First-principles data

According to DFT-r2SCAN, Na₃Ag₃HgCl₈ (space group R-3m) has an electron mass (in the ab plane) of 0.59 m_e and an electron mass (along c) of 0.62 m_e.

According to r2SCAN+U, CrV₂O₆ (space group Pc) has an electron mass (along b) of 2.7 m_e, an electron mass (at 9° from a) of 3.0 m_e and an electron mass (at 9° from the normal to the ab plane) of 6.5 m_e.